r²SCAN-D4//ωB97X-D3(BJ) predicts that the gas-phase ion-pair formation e⁻ + Hf(NMe2)3(OiPr) → Hf(NMe2)2(OiPr)⁺ + NMe2⁻ + e⁻ (remark: not checked against measurements) has a thermochemical threshold energy at 0 K of 8.82 eV.